With HSE06, we obtain for the (101) surface of AgCu2PSe4 [I-42m] (ending in half a plane of Ag over Se, from the bulk band edges) an ionization potential (IP) of 5.21 eV.
With r²SCAN+rVV10, we obtain for the (101) surface plane of C24H18CuN2O8 [P-1] (OH (out of OH2) termination above C2OH (out of C3OH), C5O2H3 (out of C5O2NH4) and Cu, from the bulk band edges) an ionization potential (IP) of 5.81 eV.
With r²SCAN+rVV10, we obtain for the (100) surface of Ga(NH3)F3 [Aem2] (ending in half a plane of F over H, from the bulk band edges) an ionization potential (IP) of 8.82 eV.
With r2SCAN, we obtain for the (001) surface of AgCuS [Pnma] (ending in S over Ag, from the bulk band edges) an ionization potential (IP) of 5.24 eV.
With HSE06, we obtain for the (20-1) surface of alpha-P3N5 [C2/c] (ending in half a plane of P over P and N, from the bulk band edges) an ionization potential (IP) of 7.08 eV.
With HSE06, we obtain for the (0001) surface plane of MgCa4Te5 [R-3m] (a half layer of Mg termination above Te, from the bulk band edges) an ionization potential (IP) of 4.96 eV.
Calculations on the (210) surface of Pb2MgWO6 [Fm-3m] (ending in half a plane of Pb2O2 over MgWO4, from the bulk band edges) with HSE06 yield an ionization potential (IP) of 6.53 eV.
With r²SCAN+rVV10, we obtain for the (101) surface plane of BeMgTe2 [I-42d] (a half layer of Te termination above Mg, from the bulk band edges) an ionization potential (IP) of 6.21 eV.
With HSE06, we obtain for the (20-1) surface of KTeOF3 [P21] (ending in half a plane of F over K, Te, half a plane of F and O2F2, from the bulk band edges) an ionization potential (IP) of 7.93 eV.
With HSE06, we obtain for the (001) surface plane of CaB2O4-I (O termination above B, from the bulk band edges) an ionization potential (IP) of 7.34 eV.
Calculations on the (0001) surface plane of IrInSe3 [R-3] (3 Se termination above Ir, from the bulk band edges) with r²SCAN+rVV10 yield an ionization potential (IP) of 5.98 eV.
Calculations on the (001) surface plane of Ga2SrO4 [P2_1/c] (3 O termination above O, from the bulk band edges) with r2SCAN yield an ionization potential (IP) of 6.73 eV.